formula, system, method, remark, gas-phase electronic contribution to ΔG‡ at 25 °C [kJ/mol], continuum solvation correction ΔΔG_solv to the free-energy barrier at 25 °C [kJ/mol], zero-point energy contribution to the Gibbs free energy of activation at 25 °C [kJ/mol], thermal enthalpy contribution to ΔG‡ at 25 °C [kJ/mol], -TΔS term in the Gibbs free energy barrier at 25 °C [kJ/mol]
the aqueous cleavage of the Ti-O bond of Ti(OH)2F-OTi(OH)3 (a cluster model of TiO2) by H2O2 (keeping its O-O bond), "3 further explicit waters, etchant at 1 mol/L, a path on which the metal first binds the new group", ωB97M-V/SMD//B3LYP-D4, "this method missed its lab check; the metal has fewer neighbors than in many solids, so may react far more easily than its film; the metal may hold too few waters; ωB97M-V's barriers on metals are below measured ones; forms with a further bridge, which can be much lower, were left out", 81.5, -34.2, -7.7, -2.7, 5.0